Calculated properties

r²SCAN+rVV10 predicts that w-Al0.75Sc0.25N:La with La at 8.33% of cation sites (σ = 0, single SQS configuration, Al32Sc12La4N48) has a (Z*_11 + Z*_22)/2 of N, mean, with axis 3 along c of -2.84 e and a mean BEC of N along c of -2.98 e. r²SCAN+rVV10 gives wz-AlN:Ca,Ti with 8.33% Ca and 8.33% Ti as percentages of all cation sites (σ = 0, single SQS configuration, Al40Ca4Ti4N48) a (Z*_11 + Z*_22)/2 of N, mean, with axis 3 along c of -2.63 e and a mean BEC of N along c of -2.80 e. r²SCAN+rVV10 predicts that wurtzite GaN with Ca on 16.7% of the cation sites and Hf on 16.7% of the cation sites ((0001) film at -2% biaxial strain, one quasi-random Ga32Ca8Hf8N48 cell) has a (Z*_11 + Z*_22)/2 of N, mean, with axis 3 along c of -2.75 e and a mean BEC of N along c of -2.87 e. r²SCAN+rVV10 predicts that wz-AlN:Ca,Ge with 4.17% Ca and 4.17% Ge as percentages of all cation sites (σ = 0, single SQS configuration, Al44Ca2Ge2N48) has a (Z*_11 + Z*_22)/2 of N, mean, with axis 3 along c of -2.54 e and a mean BEC of N along c of -2.69 e.